Calculated properties

AlGaAsSb (space group Pm); PBE; compression modulus 53 GPa
rutile TiO2 (100) (space group P42/mnm), 11.5 Å thick film; PBEsol; surface formation energy 0.9 J/m2; vs experiment: TiO2 (rutile, P42/mnm): mean surface energy = 2.2 J/m² (calorimetry)
wurtzite HgTe (space group P63mc), (11-20) surface, 4.6 Å film; SevenNet-0 (machine-learned potential); surface formation energy 0.0 J/m2
Si2CGe (space group P3m1), N substituting for C (site 3 of 4), 1 in 12; PBE; length of lattice vector a 3.517 Å; lattice constant c 23.65 Å; mean distance between the dopant and its 4 nearest neighbours 2.089 Å; ΔV_atom/V_atom 1.043 %